First-principles data

Crystal & Space group & Case & Theory & Remark & Result \\
\hline
MnCo4Ga5 & P4/mmm & (203) surface & r2SCAN meta-GGA & - & γ_surf 1.88 J/m² \\
Cu2Pd3Ba & P6/mmm, no. 191 & - & DFT (PBEsol) & - & magnetic moment 0.00 μB/atom \\
In15GaTe8S16 & Cm & - & HSEsol & - & formation energy from the elements -0.58 eV per atom \\
PtRu2Pu5 & I4/mcm, no. 140 & - & r2SCAN meta-GGA & - & mass per unit volume 15.18 g/cc; decomposition energy (negative if stable) 42 meV atom⁻¹; cohesive energy of the solid 4.72 eV per atom; DOS at the Fermi level 1.16 per eV per atom \\
SrPdTl2 & Cmcm & - & r2SCAN meta-GGA & - & magnetic moment 0.00 μB/atom \\
FeCo4Al & C2/m & - & r2SCAN meta-GGA & - & modulus of rigidity 102 GPa; modulus of elasticity 258 GPa \\
AlTaO4 & Pbcn & - & evGW0 from r2SCAN & - & smallest direct gap from eigenvalue self-consistent GW0 5.95 eV \\
ZrS5 & Cmcm, no. 63 & - & r2SCAN+D4 & - & mass per unit volume 3.08 g/cc; decomposition energy (negative if stable) 176 meV atom⁻¹; DOS at the Fermi level 0.01 per eV per atom \\
GaCa3O & Pm-3m, no. 221 & - & r2SCAN meta-GGA & - & compression modulus 56 GPa \\
Ba7CaW8N24 & P1 & (-111) surface & r2SCAN meta-GGA & may be polar & γ_surf 0.59 J/m² \\
Au5Sc4Ca & P4/mmm, no. 123 & (105) slab & r2SCAN meta-GGA & - & γ_surf 1.13 J/m² \\
Pd5DyGe & P4/mmm, no. 123 & (112) slab, sites: 2 & RPA, on RPBE's structures & - & RPA adsorption energy of H -0.85 eV; ΔE_ads of CO at the RPA level -1.41 eV; E_ads(H) − E_ads(CO) (RPA) 0.56 eV \\